1. silicon vacancy (V_Si) in the vicinity of the Si(001)-Si2N2O interface, in Si, d = 3.5 Å from interface 2, site CN = 4 (Si), E_F − E_V(Si) = 0, referenced to Si: r2SCAN (remark: one site in one model; includes a wider rearrangement of the stack; the carrier is trapped on other atoms nearby; not checked against measurements) formation energy for a defect charge of -1 3.05 eV
2. interstitial F in amorphous In-Ga-Zn oxide (In:Ga:Zn = 1:1:2), at a site where it rests at charge -1 as a fluoride ion, with F bonded to In at 2.19 Å, In at 2.20 Å, Zn at 2.27 Å, Fermi level at the conduction band minimum, against ½F2: HISS (remark: a learned potential made the glass; not checked against measurements; one site in one model) energy of formation for charge state -1 -3.99 eV
3. oxygen interstitial near the heterointerface of an amorphous HfO2 film on amorphous InGaZnO4, 0.8 Å into the amorphous InGaZnO4 from interface 2, bonded to 1 Hf + 1 In + 1 O at charge +1, bonded to 1 Ga + 2 Hf at charge -2, Fermi level at the VBM of amorphous InGaZnO4, against O2 molecules: HISS (remark: one site in one model; includes a wider rearrangement of the stack; the defect moves or rebonds away from this site; its depth differs with its charge; not checked against measurements) formation energy for a defect charge of -1 4.28 eV
4. Si vacancy close to the SiO2/strained Si0.5Ge0.5(001) interface (in-plane lattice constant of Si), 2.2 Å into Si0.5Ge0.5 from interface 1, site bonded to 2 Ge + 2 Si, E_F at the Si0.5Ge0.5 VBM, against Si: r2SCAN (remark: one site in one model; not converged with the cell's size; not checked against measurements) formation energy for a defect charge of 0 1.80 eV